When vanadium tetrafluoride (P2₁/c) is calculated with Boltzmann equation in r²SCAN+U+rVV10, the off-diagonal share of the phonon thermal conductivity at 300 K in an r2SCAN+U BTE calculation is 17.88 % and the frequency-normalised mean phonon broadening at 300 K in r2SCAN+U with van der Waals interactions is 5.2 %.